Computed values

[HSE12s] Al2BPAs2 (space group P3m1), (0001) in-plane biaxial strain of +1%, no out-of-plane cell relaxation: calculated minimum direct band gap = 1.020 eV